Calculated properties

With DFT (r2SCAN), we obtain for TiNbMn2 (Fm-3m, #225) an energy above hull of 36 meV/atom. With DFT (r2SCAN), we obtain for Sr5Ge2As (I4/mcm, #140) an energy above hull of 23 meV/atom and a cohesive energy of 3.30 eV/atom.